Simulation summary

Task: estimate the r2SCAN+rVV10 result for InSb2S4Cl in C2/m.
Answer: m_e* 0.45 m_0